| Formula | Functional | Remark | Result |
|---|---|---|---|
| Fm-3m Pt(100) on P4/mmm TaRu(101), fit 4 | r²SCAN+rVV10 | - | ideal work of separation 5.47 J/m2; smallest cross-interface atomic separation 2.47 Å; work function of Pt minus that of TaRu 1.07 eV |
| Ba2ZnBi2(110) on NaYS2(0001) | r²SCAN+rVV10 with HSE06 band edges | - | valence band step from NaYS2 to Ba2ZnBi2 3.29 eV; conduction band step from NaYS2 to Ba2ZnBi2 0.142 eV |
| RbNdO2(10-14) on InGaP2(112) [zincblende (110)] | r²SCAN+rVV10 with HSE06 band edges | 4f levels left out | valence band step from InGaP2 to RbNdO2 -1.31 eV; conduction band step from InGaP2 to RbNdO2 1.70 eV |
| Ag2BaSnS4(001) covered by V5Si3(110) | r²SCAN+rVV10 with HSE06 band edges | this method failed a lab check: a barrier's change between two metals on one substrate | Schottky barrier height for electrons 1.07 eV; Schottky barrier height for holes 0.255 eV |
| PtTeS/ZrSe2 heterobilayer | r²SCAN+rVV10 with HSE06 band edges | - | conduction band step from ZrSe2 to PtTeS -0.286 eV |
| ScNbO4(110)/Mg3P2O8(011) stack | r²SCAN+rVV10 | - | ideal work of separation 0.897 J/m2; smallest cross-interface atomic separation 1.99 Å; interfacial dipole shift -1.58 eV |
| P4/mmm MnIr(112) on Pa-3 MgSe2(110) | r²SCAN+rVV10 | this method failed a lab check: work of separation | ideal work of separation 2.84 J/m2 |
| Ag(001)/HfO2(−111) (baddeleyite type) | r²SCAN+rVV10 | - | interfacial separation 1.94 Å |
| BiInO3(010) covered by Au(110), coincidence cell 2 | r²SCAN+rVV10 with HSE06 band edges | this method failed a lab check: a barrier's change between two metals on one substrate | Schottky barrier height for electrons 1.90 eV; Schottky barrier height for holes 1.93 eV |
| Pnma BaCu2Se2(100) on Pm-3m BaSnO3(100) | r²SCAN+rVV10 with HSE06 band edges | - | valence band step from BaSnO3 to BaCu2Se2 2.97 eV; conduction band step from BaSnO3 to BaCu2Se2 2.07 eV |
| MnO2(100) covered by V2AlC(10-10) | r²SCAN+rVV10 with HSE06 band edges | this method failed a lab check: a barrier's change between two metals on one substrate | Schottky barrier height for electrons 0.209 eV; Schottky barrier height for holes 1.57 eV |
| Sr2TiO4(110) covered by AuSn(10-10) | r²SCAN+rVV10 with HSE06 band edges | this method failed a lab check: a barrier's change between two metals on one substrate | Schottky barrier height for electrons 0.179 eV; Schottky barrier height for holes 3.36 eV |